| formula | symmetry | functional | formation energy per atom [eV atom⁻¹] |
|---|---|---|---|
| Nd3B2N4 | Immm, orthorhombic | DFT-PBE | -1.26 |
| PNH2I4 | P1, triclinic | optB86b-vdW | 0.00 |
| Re6Ni7B6 | R-3m | DFT-r2SCAN | 0.01 |
| LiSbSi2O6 | Cc, monoclinic | DFT-r2SCAN | -2.47 |
| Cs3Co2F10 | Pm, monoclinic | r2SCAN+U | -2.44 |
| LiGaSi2O6 clinopyroxene | C2/c, monoclinic | DFT-r2SCAN | -2.71 |
| lead nickelate (PbNiO3) | R-3, rhombohedral | r2SCAN+U | -1.11 |
| FeV2Se4 | Cmmm, orthorhombic | DFT-r2SCAN | -0.68 |